Compound; Space group; Theory; Result
Fr3Ag2Br7; I4/mmm; r2SCAN+rVV10; "ε″ (interband, 3 eV) 0.02; ε″ (interband, 5 eV) 0.91"
IrTiHf; Imma; r2SCAN; "ε″ (interband, 0.5 eV) 26; ε″ (interband, 0.75 eV) 35; ε″ (interband, 1 eV) 47; ε″ (interband, 1.25 eV) 39; ε″ (interband, 1.5 eV) 29; ε″ (interband, 2 eV) 25"
La3Pd4; Cmcm; r2SCAN; "ε″ (interband, 0.5 eV) 58; ε″ (interband, 0.75 eV) 39; ε″ (interband, 1 eV) 34; ε″ (interband, 1.25 eV) 25; ε″ (interband, 1.5 eV) 22; ε″ (interband, 2 eV) 13"
CuGe₂SiAs₄; Fmm2; r2SCAN; "ε″ (interband, 0.5 eV) 5.3; ε″ (interband, 0.75 eV) 3.4; ε″ (interband, 1 eV) 5.7; ε″ (interband, 1.25 eV) 7.6; ε″ (interband, 1.5 eV) 7.3; ε″ (interband, 2 eV) 9.8"
AlCo₄Ti; F4̄3m; r2SCAN; "ε″ (interband, 0.5 eV) 110; ε″ (interband, 0.75 eV) 71; ε″ (interband, 1 eV) 48; ε″ (interband, 1.25 eV) 44; ε″ (interband, 1.5 eV) 34; ε″ (interband, 2 eV) 23"
Ga₃RhY₃Si₂; P6̄2m; r2SCAN; "ε″ (interband, 3 eV) 21; ε″ (interband, 5 eV) 9.2"
Pt₂Zr₄N; Fd3̄m; r2SCAN; "ε″ (interband, 3 eV) 13; ε″ (interband, 5 eV) 11"
AuAg₃Ca₂; Cm; r2SCAN; "ε″ (interband, 3 eV) 3.9; ε″ (interband, 5 eV) 4.4"
Ag₆CaSr₂; P6/mmm; r2SCAN; "ε″ (interband, 3 eV) 4.3; ε″ (interband, 5 eV) 3.3"
AgCo₂Ti₂; P4/mbm; r2SCAN; "ε″ (interband, 3 eV) 23; ε″ (interband, 5 eV) 6.7"
ZrMn2Si2; I4/mmm; r2SCAN; "ε″ (interband, 0.5 eV) 46; ε″ (interband, 0.75 eV) 34; ε″ (interband, 1 eV) 25; ε″ (interband, 1.25 eV) 22; ε″ (interband, 1.5 eV) 20; ε″ (interband, 2 eV) 21"
AgOsLa₂C; P4/mmm; r2SCAN; "ε″ (interband, 0.5 eV) 20; ε″ (interband, 0.75 eV) 14; ε″ (interband, 1 eV) 21; ε″ (interband, 1.25 eV) 22; ε″ (interband, 1.5 eV) 21; ε″ (interband, 2 eV) 17"
ordered W₂.₅Mo₀.₅Cr₂; P4/mmm; r2SCAN; "ε″ (interband, 3 eV) 25; ε″ (interband, 5 eV) 23"
PtRhSrGe₂; P4/nmm; r2SCAN; "ε″ (interband, 0.5 eV) 33; ε″ (interband, 0.75 eV) 48; ε″ (interband, 1 eV) 40; ε″ (interband, 1.25 eV) 28; ε″ (interband, 1.5 eV) 29; ε″ (interband, 2 eV) 18"
Sr2Zn3SnGe4; P-4m2; r2SCAN; "ε″ (interband, 0.5 eV) 15; ε″ (interband, 0.75 eV) 10; ε″ (interband, 1 eV) 14; ε″ (interband, 1.25 eV) 20; ε″ (interband, 1.5 eV) 20; ε″ (interband, 2 eV) 21"
GaCu₆Y₁₂; Im3̄; r2SCAN; "ε″ (interband, 0.5 eV) 71; ε″ (interband, 0.75 eV) 54; ε″ (interband, 1 eV) 38; ε″ (interband, 1.25 eV) 34; ε″ (interband, 1.5 eV) 22; ε″ (interband, 2 eV) 16"